## InAs, for T = 300 K
r²SCAN+rVV10 results
cubic forces at classical thermal displacements percent of harmonic: 19
four phonon percent of heat carrying phonons scattering: 24
tunnelling percent of conductivity: 1

## AgCuGa$_2$O$_4$ (space group P$\bar{6}$m2), for T = 600 K
r²SCAN results
cubic forces at classical thermal displacements percent of harmonic: 23
four phonon percent of heat carrying phonons scattering: 15
tunnelling percent of conductivity: 5

## Ba$_3$BiO$_3$Cl$_3$ (space group Pnma), for T = 300 K
r²SCAN+rVV10 results
cubic forces at classical thermal displacements percent of harmonic: 20
four phonon percent of heat carrying phonons scattering: 9
tunnelling percent of conductivity: 20

## ZnIn$_2$GeN$_4$ (space group I$\bar{4}$2m), for T = 600 K
r²SCAN results
cubic forces at classical thermal displacements percent of harmonic: 22
four phonon percent of heat carrying phonons scattering: 9
tunnelling percent of conductivity: 1

## Zn2SnSe4 (space group I-4), at 600 K
r²SCAN+rVV10 results
cubic forces at classical thermal displacements percent of harmonic: 27
four phonon percent of heat carrying phonons scattering: 17
tunnelling percent of conductivity: 4

## SrCr$_4$Se$_8$ (space group R$\bar{3}$m), for T = 300 K
r²SCAN+rVV10 results
cubic forces at classical thermal displacements percent of harmonic: 20
four phonon percent of heat carrying phonons scattering: 10
tunnelling percent of conductivity: 6

## alpha-Li$_5$GaO$_4$, for T = 300 K
r²SCAN results
cubic forces at classical thermal displacements percent of harmonic: 20
four phonon percent of heat carrying phonons scattering: 3
tunnelling percent of conductivity: 13

## spinel MgRh$_2$O$_4$ (space group Fd$\bar{3}$m), for T = 600 K
r²SCAN results
cubic forces at classical thermal displacements percent of harmonic: 20
four phonon percent of heat carrying phonons scattering: 6
tunnelling percent of conductivity: 2

## Ba$_4$OF$_6$ (space group P4$_2$/nmc), for T = 300 K
r²SCAN results
cubic forces at classical thermal displacements percent of harmonic: 23
four phonon percent of heat carrying phonons scattering: 6
tunnelling percent of conductivity: 8

## CaFe$_3$O(PO$_4$)$_3$ (space group P2$_1$/m), for T = 600 K
r²SCAN+U results
cubic forces at classical thermal displacements percent of harmonic: 19
four phonon percent of heat carrying phonons scattering: 29
tunnelling percent of conductivity: 47

## CuAl$_5$Te$_8$ (space group C2), for T = 300 K
r²SCAN+rVV10 results
cubic forces at classical thermal displacements percent of harmonic: 18
four phonon percent of heat carrying phonons scattering: 9
tunnelling percent of conductivity: 1

## ilmenite-type CoTiO$_3$, for T = 300 K
r²SCAN+U results
cubic forces at classical thermal displacements percent of harmonic: 15
four phonon percent of heat carrying phonons scattering: 5
tunnelling percent of conductivity: 5

## Zr3WN6 (space group Cmc21), at 300 K
r²SCAN results
cubic forces at classical thermal displacements percent of harmonic: 13
four phonon percent of heat carrying phonons scattering: 3
tunnelling percent of conductivity: 6

## scheelite-type LiBiF$_4$, for T = 300 K
r²SCAN results
cubic forces at classical thermal displacements percent of harmonic: 21
four phonon percent of heat carrying phonons scattering: 13
tunnelling percent of conductivity: 27

## BaMg$_2$Hf$_2$O$_7$ (space group I4/mmm), for T = 300 K
r²SCAN results
cubic forces at classical thermal displacements percent of harmonic: 13
four phonon percent of heat carrying phonons scattering: 14
tunnelling percent of conductivity: 13

## In$_2$TiO$_5$ (space group Cmcm), for T = 300 K
r²SCAN results
cubic forces at classical thermal displacements percent of harmonic: 15
four phonon percent of heat carrying phonons scattering: 8
tunnelling percent of conductivity: 9

## Ca2MnInO5 (space group P21), at 300 K
r²SCAN+U results
cubic forces at classical thermal displacements percent of harmonic: 17
four phonon percent of heat carrying phonons scattering: 14
tunnelling percent of conductivity: 20

## K$_3$CeY$_2$Se$_6$ (space group C2/m), for T = 600 K
r²SCAN+rVV10 results
cubic forces at classical thermal displacements percent of harmonic: 28
four phonon percent of heat carrying phonons scattering: 16
tunnelling percent of conductivity: 16

## BaGe4O9 (space group P321), at 300 K
r²SCAN results
cubic forces at classical thermal displacements percent of harmonic: 14
four phonon percent of heat carrying phonons scattering: 10
tunnelling percent of conductivity: 16

## wurtzite AlP, for T = 300 K
r²SCAN results
cubic forces at classical thermal displacements percent of harmonic: 16
four phonon percent of heat carrying phonons scattering: 9
tunnelling percent of conductivity: 0.00

## Y2Si2O7 (space group Pnma), at 300 K
r²SCAN results
cubic forces at classical thermal displacements percent of harmonic: 13
four phonon percent of heat carrying phonons scattering: 3
tunnelling percent of conductivity: 8

## alpha-Zr (space group P63/mmc), at 300 K
r²SCAN results
cubic forces at classical thermal displacements percent of harmonic: 15
four phonon percent of heat carrying phonons scattering: 4
tunnelling percent of conductivity: 1

## ReAlGe (space group I4mm), for T = 600 K
r²SCAN results
cubic forces at classical thermal displacements percent of harmonic: 16
four phonon percent of heat carrying phonons scattering: 9
tunnelling percent of conductivity: 1

## K2PdH4 (space group I4/mmm), at 300 K
r²SCAN results
cubic forces at classical thermal displacements percent of harmonic: 24
four phonon percent of heat carrying phonons scattering: 16
tunnelling percent of conductivity: 7

## MnPtTeO$_6$ (space group P$\bar{3}$1c), for T = 600 K
r²SCAN+U results
cubic forces at classical thermal displacements percent of harmonic: 17
four phonon percent of heat carrying phonons scattering: 8
tunnelling percent of conductivity: 6

## Cs$_3$GdSb$_2$O$_6$ (space group P$\bar{3}$m1), for T = 300 K
r²SCAN results
cubic forces at classical thermal displacements percent of harmonic: 21
four phonon percent of heat carrying phonons scattering: 11
tunnelling percent of conductivity: 6

## Li$_4$Al$_3$Ge$_3$O$_{12}$I (space group P$\bar{4}$3n), for T = 600 K
r²SCAN results
cubic forces at classical thermal displacements percent of harmonic: 22
four phonon percent of heat carrying phonons scattering: 13
tunnelling percent of conductivity: 21

## Ba$_3$Fe$_2$RhO$_9$ (space group P6$_3$mc), for T = 600 K
r²SCAN+U results
cubic forces at classical thermal displacements percent of harmonic: 25
four phonon percent of heat carrying phonons scattering: 12
tunnelling percent of conductivity: 31

## Pd$_3$B (space group Pnma), for T = 300 K
r²SCAN results
cubic forces at classical thermal displacements percent of harmonic: 20
four phonon percent of heat carrying phonons scattering: 7
tunnelling percent of conductivity: 10

## Ni3TeO6 (space group R3), at 300 K
r²SCAN+U results
cubic forces at classical thermal displacements percent of harmonic: 14
four phonon percent of heat carrying phonons scattering: 3
tunnelling percent of conductivity: 1

## Ba$_2$SiS$_4$ (space group P2$_1$/m), for T = 300 K
r²SCAN+rVV10 results
cubic forces at classical thermal displacements percent of harmonic: 18
four phonon percent of heat carrying phonons scattering: 10
tunnelling percent of conductivity: 8

## pyrochlore Lu$_2$Sn$_2$O$_7$, for T = 300 K
r²SCAN results
cubic forces at classical thermal displacements percent of harmonic: 13
four phonon percent of heat carrying phonons scattering: 20
tunnelling percent of conductivity: 25